DFT results

Formula, Symmetry, System, Theory, Remark, Result
Mg4O5Zn, #139, -, revPBE+D3(BJ), -, hole conductivity effective mass (directional harmonic mean) 0.858 mₑ
AlB2InN4, #8, -, LDA, -, hole conductivity effective mass (directional harmonic mean) 0.964 mₑ
BrIO2Sb2, #99, -, GLLB-SC, -, hole conductivity effective mass (directional harmonic mean) 0.784 mₑ
Ag2BiCs2K2Sb, #6, -, LDA, doubtful, hole conductivity effective mass (directional harmonic mean) 1.275 mₑ
GeO2S2Si, #5, -, GGA-PBEsol, -, hole conductivity effective mass (directional harmonic mean) 1.192 mₑ
Mg5Se7Zn2, #71, -, MS2, -, hole conductivity effective mass (directional harmonic mean) 0.508 mₑ
3R-MoSe2, #160, "nanosheet, 2 layers", LDA, -, hole conductivity effective mass (directional harmonic mean) 1.320 mₑ
CdMgO5Zn3, #8, -, PBE+D3(BJ), -, "hole conductivity effective mass (directional harmonic mean) 0.528 mₑ; E_mix (ref. Mg2Zn3O5 and Cd2Zn3O5, both Cm) 1.875 meV atom⁻¹"